At the HSE06+D3 level, Be2Br3Cl (P1) shows a volume of 27.5 Å³/atom.